Compound	Space group	Case	Functional	Remark	Result
HfO4W	Imm2, orthorhombic	-	GGA-PBEsol	-	Debye characteristic temperature from elastic data 189.4 K
Al2CTe	I-42d, tetragonal	-	MACE-MPA-0 (machine-learned potential)	without LO-TO splitting	highest optical phonon frequency at Γ 546 cm^-1
CoP2W	P63/mmc, hexagonal	-	r²SCAN	-	ΔE_f -0.51 eV atom⁻¹
TaSb2	I4/mmm	on the lattice of HfSb2	GGA-PBEsol	-	room-temperature resistivity 28.8 μΩ·cm